First-principles data

When Cd₂OSe in P4/nmm (in the Ca₂OSe lattice) is calculated with r²SCAN, the average nearest-neighbor distance is 2.415 Å and the average first-shell bond length around the Cd site is 2.310 Å.

We ran r²SCAN on AuHgSc in P6₃/mmc and found that its V/N is 20 Å3/atom.

We ran mBEEF on MgSbTe2Cl in C2/m and found that its theoretical minimum direct band gap is 1.586 eV.

We ran SevenNet-0 (machine-learned potential) on Ge₂Ni₂TiZr in Pmn2₁ and found that its B_0 is 152 GPa.

We ran MS0 on BiSe₄Ta in C2/m (in the BiTaS₄ lattice) and found that its average DOS within approximately ±0.2 eV of the Fermi level is 0.187 states/eV per atom.

We ran EAM (force field) on ZrPtNi3Pd in Cc and found that its V/N is 14 Å3/atom.

When LiLuO₂ in P6₃/mmc is calculated with MACE-MPA-0 (machine-learned potential), the heat of formation is -3.1 eV per atom.

When RhSn₂ in Pnma is calculated with MACE-MPA-0 (machine-learned potential), the B_0 is 94 GPa.

When Cu₂FeGa₃ in P4/mmm is calculated with WC, the average DOS within approximately ±0.2 eV of the Fermi level is 0.259 states/eV per atom.

When CuHfZn in P6̄2m is calculated with SevenNet-0 (machine-learned potential), the G_Hill is 17.13 GPa, the VRH-averaged elastic modulus E is 49.36 GPa, the C11 is 164.7 GPa, the C12 is 118.6 GPa, the C13 is 135.7 GPa and the C33 is 139.8 GPa.

When HLaS in P6̄m2 (at p = 3 GPa) is calculated with HSE06, the a-axis length is 3.953 Å, the lattice parameter c is 3.887 Å, the mass density is 5.429 g/cc, the average nearest-neighbor distance is 2.521 Å, the d_min(H–first shell) is 2.282 Å and the longest H bond length in the first coordination shell is 2.282 Å.

When Fe₃Mn₂Ni₂ in I4mm is calculated with MEAM (force field), the C44 is 74.44 GPa, the Poisson's ratio (Hill) is 0.354, the longitudinal wave velocity of the polycrystalline aggregate is 5.424 km/s, the transverse wave speed c_T in a polycrystalline solid is 2.577 km/s and the Debye temperature (elastic) is 379.7 K.

We ran MEAM (force field) on AgCu in R-3m (-1.5% uniaxial strain along [0001]) and found that its V/N is 15 Å3/atom.

We ran PBEsol on CF₂N₂Sr₂ in P3̄m1 (remark: doubtful) and found that its directionally averaged hole effective mass (harmonic mean) is 6.041 m₀.

We ran EAM (force field) on Co₃Fe₂Pt in P3̄m1 (-1.2% [0001] uniaxial strain) and found that its elastic strain energy is 1.739 meV/atom and its uniaxial stress (tension positive) is -4.154 GPa.

We ran rev-vdW-DF2 on NbPtS₂Se₂ in R3m (at p = 3 GPa) and found that its V/N is 19 Å3/atom.

When Al₅TiW₂ in P4/mmm (-0.5% [110] uniaxial strain) is calculated with HSE06, the average DOS within approximately ±0.2 eV of the Fermi level is 0.312 states/eV per atom.

When Au₅Pt in C2/m is calculated with EAM (force field), the V/N is 17 Å3/atom.

When CoIrZr in Imma (-1.5% (010) biaxial strain) is calculated with PBEsol, the V/N is 15 Å3/atom.

When OTi₂Zr₂ in P4/mmm is calculated with SCAN, the average DOS within approximately ±0.2 eV of the Fermi level is 1.019 states/eV per atom.

We ran r²SCAN on MnRu2Zn in Fm-3m (remark: not the ground state; doubtful) and found that its V/N is 13 Å3/atom.

We ran r²SCAN on AlFe₂GaRh₂Ti₂ in P4̄m2 (remark: doubtful: the gap is so narrow that the bands may be inverted) and found that its electron effective mass is 0.79 m₀.

When BiCdFO₂ in P2₁/m is calculated with HSE06+D3, the theoretical band-gap energy is 3.9 eV.

We ran PBEsol on CoFe₃ in P2/m and found that its V/N is 11 Å3/atom.

When In₂IrMg₄Ni in P6̄m2 is calculated with PBEsol, the heat of formation is -0.2 eV per atom.

We ran HSE06 on CsHI2 in I4/mcm (-1.5% uniaxial strain along [100]) and found that its theoretical band-gap energy is 4.8 eV.

When Ta4InSnC2 in P-6m2 is calculated with HSE06, the theoretical band-gap energy is 0.0 eV.

We ran r²SCAN on Cu₃V in Fm3̄m and found that its heat of formation is 0.2 eV per atom.

When SrSnHf2O6 in R3 is calculated with r²SCAN, the heat of formation is -3.2 eV per atom.

We ran r²SCAN on YLuFe2In4 in Amm2 and found that its mass density is 8.138 g/cc, its average nearest-neighbor distance is 2.799 Å, its a-axis length is 7.483 Å, its unit-cell parameter b is 4.280 Å, its lattice parameter c is 10.64 Å and its mean distance d_avg of the 9 nearest atoms from the Fe site is 2.856 Å.

We ran SevenNet-0 (machine-learned potential) on Ca₂CdO₆Se in Fm3̄m and found that its heat of formation is -1.6 eV per atom.

When CaPt2ZnSn in P4/nmm is calculated with LDA, the average DOS within approximately ±0.2 eV of the Fermi level is 0.536 states/eV per atom.